Calculated properties

Calculations on a Sc substitutional on Hf paired with the O vacancy (Sc_Hf–V_O) in ferroelectric orthorhombic HfO₂ with PBE0 yield a metastable (1-/2-) double acceptor level above the valence band of 5.99 eV and a metastable (2-/3-) triple acceptor level above the valence band of 5.92 eV.
With r2SCAN meta-GGA, we obtain for an Al substitutional on Zr paired with a Ge substitutional on Zr (Al_Zr–Ge_Zr) in monoclinic ZrO₂ in P2₁/c a metastable (1-/2-) double acceptor level above the valence band of 3.38 eV and a metastable (2-/3-) triple acceptor level above the valence band of 2.89 eV.